DFT results

With PBEsol ΔSCF on r²SCAN geometries, we obtain for an added Mg atom (bonded to 3 O at 1.84 to 1.99 Å; 3.2 Å into the amorphous SiO2 from the electrode's outer plane) at Mg on Si's site (3.2 Å into the amorphous SiO2 from the electrode's outer plane) in a stack of Mo(110)–amorphous SiO2–Mo(110) junction with O added at an areal density of 1.8 nm⁻² (remark: atoms' shifts narrowly missed their lab check; one small model of the interface; the stack has a lower, rebuilt form; includes a wider rearrangement of the stack; the oxide's binding energies are probably too high) a Mg 2p core-electron binding energy (CEBE) from the Fermi level, with one-line calibration to experiment of 50.53 eV.